Computed values

crystal	symmetry	functional	cell volume per atom [Å³/atom]
Te2Se	Pnnm	r²SCAN+rVV10	32.6
RbF3	P212121	DFT-r2SCAN	18.1
AgInSbS4	Imma	DFT-r2SCAN	23.2
Sr4MnFe3O12	Im-3m	r²SCAN+U	11.4
ZnIn2Cl4	P21/m	r²SCAN+rVV10	27.6
BaMgVF7	P21/c	r²SCAN+U	13.1
CaFeV(P2O7)2	P1	r²SCAN+U	13.0
Cs3Cd2Cl4F3	Imm2	r²SCAN+rVV10	26.1
VFe4Zn	F-43m	DFT-r2SCAN	12.7
ScNi6Ga6	Immm	DFT-r2SCAN	13.0
Sc8GeP3Se4	R-3m	DFT-r2SCAN	19.9
RbSnClF2	Cm	r²SCAN+rVV10	24.6